First-principles data

crystal; space group; functional; net moment [μB/atom]
PaPo2Te3; Cmcm; vdW-DF-cx; 0.00